DFT results

Sc3Cu8 (space group C2/m); r²SCAN; permittivity at 633 nm (ε1) -3.1; permittivity at 633 nm (ε2) 15
Cu9YLa2 (space group R-3m, #166); r²SCAN; permittivity at 633 nm (ε1) -10; permittivity at 633 nm (ε2) 17
Mg2Zn15Ga2 (space group R-3m); r²SCAN; permittivity at 633 nm (ε1) -32; permittivity at 633 nm (ε2) 41
AlMg3La4 (space group R-3m, #166); r²SCAN; permittivity at 633 nm (ε1) -5.1; permittivity at 633 nm (ε2) 22
Sc10Si3As3 (space group P-62m); r²SCAN; permittivity at 633 nm (ε1) 4.7; permittivity at 633 nm (ε2) 15
OsZr (space group Pm-3m, #221); r²SCAN; permittivity at 633 nm (ε1) 23; permittivity at 633 nm (ε2) 22
Zr2ScN3 (space group P-3m1, #164); r²SCAN; permittivity at 633 nm (ε1) -8.5; permittivity at 633 nm (ε2) 2.0
GaPt2ScSr (space group I-4m2, #119); r²SCAN; permittivity at 633 nm (ε1) 1.4; permittivity at 633 nm (ε2) 12
Ba2CuAgAu6 (space group C2/m); r²SCAN; permittivity at 633 nm (ε1) -4.4; permittivity at 633 nm (ε2) 16
Ir3Ru (space group Pm-3m, #221); r²SCAN; permittivity at 633 nm (ε1) -22; permittivity at 633 nm (ε2) 42
NbMnB (space group P-62m); r²SCAN; permittivity at 633 nm (ε1) 10; permittivity at 633 nm (ε2) 43
AgAu6 (space group R-3); r²SCAN; permittivity at 633 nm (ε1) -13; permittivity at 633 nm (ε2) 3.9
La7Ni16 (space group I-42m); r²SCAN; permittivity at 633 nm (ε1) 3.4; permittivity at 633 nm (ε2) 24
Y3PdZn3Si2 (space group P-62m); r²SCAN; permittivity at 633 nm (ε1) 6.6; permittivity at 633 nm (ε2) 19
ThCr2Si2-type Pd2LaAs2; r²SCAN; permittivity at 633 nm (ε1) 2.9; permittivity at 633 nm (ε2) 12
GaSc3O (space group P63/mmc, #194); r²SCAN; permittivity at 633 nm (ε1) 1.3; permittivity at 633 nm (ε2) 13